Calculated properties

r2SCAN predicts that Fe7Cu2 [Fmmm] has a formation enthalpy of 0.0 eV atom⁻¹.